Task: estimate the PBEsol+DMFT result for L12 Ni3Si.
Answer: maximum PM-phase persistent d-shell moment 0.066 μ_B, largest instantaneous d-shell magnetic moment 1.002 μ_B and quasiparticle mass renormalisation 1.483